First-principles data

We ran DFT-LDA on Cs₂Ba₂PAs [No. 99] and found that its volume is 40 Å³ per atom.